Calculated properties

Within r2SCAN meta-GGA, a (101)-oriented surface of tetragonal Nd1 Rh2 Si2 (space group #139) (top layer Si, then Rh) is found to have a surface energy of 1.90 J/m². Within r2SCAN meta-GGA, LiYbCu$_{2}$P$_{2}$ (space group No. 164) is found to have a nearest neighbours (Cu–P) of 2.33 Å, a nearest neighbours (Li–Cu) of 2.52 Å and a nearest neighbours (Yb–P) of 2.86 Å. Within r2SCAN meta-GGA, the (001) LaAu$_{2}$Si$_{2}$ surface (space group No. 139) (2 Au termination above Si) is found to have a work function of 4.20 eV. Strontium replacing silver in AgCuCdSiTe$_{4}$ (space group No. 82) was studied in HSE06 hybrid DFT, where its transition level above valence band (+1/0) equals 1.15 eV and its transition level below conduction band (+1/0) equals 0.01 eV. The (112) surface of CuAu-ordered Ga2AsP (space group P-4m2) (ending in Ga2AsP over Ga2AsP, from the bulk band edges) was studied in HSE06 hybrid DFT, where its ionization potential equals 5.48 eV. Within r2SCAN with HSE06 band edges, Cl on O's site in LaNbO4 (space group I41/a) (remark: further charges may be stable) is found to have a unpaired electrons (charge +1) of 0.00 and a unpaired electrons (charge 0) of 1. Within r2SCAN+rVV10, a disordered solid solution of (As$_{0.9}$Sb$_{0.1}$)$_{2}$Te$_{3}$ (space group No. 166) is found to have a formation energy of 0.00 eV per atom. Within r2SCAN+rVV10, the (01-111) surface of PtSe (space group R-3m) (ending in Se (out of PtSe) over PtSe, PtSe, Pt (out of PtSe) and PtSe) is found to have a tensile surface stress averaged over directions of 0.6 N/m. S on O's site next to interstitial O in beta-Ga2O3 (space group C2/m) was studied in HSE06 hybrid DFT (remark: S_O–O_i(+2) has rearranged away from the named sites), where its binding energy (positive if they attract) (S_O(+2) + O_i(0) → S_O–O_i(+2)) equals 2.78 eV. Within r2SCAN with HSE06 band edges, nitrogen replacing sulfur in tetragonal aluminum sulfide (site multiplicity 16, Wyckoff letter h, frac. coords 0 0.01 0.75) (remark: further charges may be stable) is found to have an emission width at 300 K (electron capture at charge 0) of 0.57 eV. Manganese replacing hafnium in BaHf$_{2}$O$_{5}$ (space group No. 12) (Wyck. 4i, x/a = 0.46, y/b = 0, z/c = 0.29) was studied in r2SCAN with HSE06 band edges (remark: further charges may be stable), where its unpaired electrons (charge +2) equals 1, its unpaired electrons (charge 0) equals 3, its unpaired electrons (charge -1) equals 4 and its unpaired electrons (charge -2) equals 5. Al vacancy in kyanite (Al2SiO5) (space group P-1) (site 2i at 0.04 0.32 0.3) was studied in r2SCAN with HSE06 band edges (remark: further charges may be stable), where its unpaired electrons (charge -2) equals 1 and its unpaired electrons (charge -3) equals 0.00.